First-principles data

When the scandium platinum aluminum germanide Sc2Pt4AlGe (Amm2, orthorhombic) is calculated with r2SCAN meta-GGA, the calculated VBM–CBM gap is 0.00 eV. When the Ba-Zn-In compound Ba3Zn2In4 (C2/m, monoclinic) is calculated with r2SCAN meta-GGA, the bulk modulus B is 32 GPa.